Computed values

Within r²SCAN, Ag2Au3In [Pmmn] is found to have a real part of the dielectric constant at a wavelength of 633 nm of -19 and an absorptive part ε$_{2}$ of the complex permittivity for 633 nm light of 7.1. Ti$_{2}$PdAl$_{3}$ [P6$_{3}$/mmc] was studied in r²SCAN, where its real part of the dielectric constant at a wavelength of 633 nm equals -0.91 and its absorptive part ε$_{2}$ of the complex permittivity for 633 nm light equals 23. Within r²SCAN, Y$_{2}$Cu$_{3}$AuGa$_{4}$ [P$\bar{4}$m2] is found to have a real part of the dielectric constant at a wavelength of 633 nm of -9.3 and an absorptive part ε$_{2}$ of the complex permittivity for 633 nm light of 11. Within r²SCAN, TaNb$_{14}$Mo [P4/mmm] is found to have a real part of the dielectric constant at a wavelength of 633 nm of -2.1 and an absorptive part ε$_{2}$ of the complex permittivity for 633 nm light of 20. AlB2-type ZrB$_{2}$ [P6/mmm] was studied in r²SCAN, where its real part of the dielectric constant at a wavelength of 633 nm equals 3.1 and its absorptive part ε$_{2}$ of the complex permittivity for 633 nm light equals 22. Within r²SCAN, Ba$_{2}$Ir$_{2}$Zn$_{3}$Ga [Cm] is found to have a real part of the dielectric constant at a wavelength of 633 nm of -6.2 and an absorptive part ε$_{2}$ of the complex permittivity for 633 nm light of 16. Within r²SCAN+rVV10, La$_{5}$SnSe$_{4}$ [I4/m] is found to have a real part of the dielectric constant at a wavelength of 633 nm of 2.8 and an absorptive part ε$_{2}$ of the complex permittivity for 633 nm light of 6.8. Ca$_{6}$Ag$_{5}$Bi [Immm] was studied in r²SCAN, where its real part of the dielectric constant at a wavelength of 633 nm equals -4.5 and its absorptive part ε$_{2}$ of the complex permittivity for 633 nm light equals 12. CaMgZn [Pbcm] was studied in r²SCAN, where its real part of the dielectric constant at a wavelength of 633 nm equals -16 and its absorptive part ε$_{2}$ of the complex permittivity for 633 nm light equals 11. CaSc$_{4}$Ni$_{5}$ [P4/mmm] was studied in r²SCAN, where its real part of the dielectric constant at a wavelength of 633 nm equals -2.6 and its absorptive part ε$_{2}$ of the complex permittivity for 633 nm light equals 7.3. HfRhAu [I4mm] was studied in r²SCAN, where its real part of the dielectric constant at a wavelength of 633 nm equals 11 and its absorptive part ε$_{2}$ of the complex permittivity for 633 nm light equals 11. Within r²SCAN, ordered Zr$_{0.5}$Ti$_{0.5}$As [P$\bar{6}$m2] is found to have a real part of the dielectric constant at a wavelength of 633 nm of -0.25 and an absorptive part ε$_{2}$ of the complex permittivity for 633 nm light of 15. Sr2MgPt3Sn4 [P-4m2] was studied in r²SCAN, where its real part of the dielectric constant at a wavelength of 633 nm equals -6.1 and its absorptive part ε$_{2}$ of the complex permittivity for 633 nm light equals 11. Within r²SCAN, InSn$_{3}$ [P$\bar{6}$m2] is found to have a real part of the dielectric constant at a wavelength of 633 nm of -42 and an absorptive part ε$_{2}$ of the complex permittivity for 633 nm light of 17. MnInCr4S8 [F-43m] was studied in r²SCAN, where its real part of the dielectric constant at a wavelength of 633 nm equals 9.0 and its absorptive part ε$_{2}$ of the complex permittivity for 633 nm light equals 2.8. Within r²SCAN, SrCu$_{2}$Sb$_{2}$ [P4/nmm] is found to have a real part of the dielectric constant at a wavelength of 633 nm of 9.9 and an absorptive part ε$_{2}$ of the complex permittivity for 633 nm light of 5.1.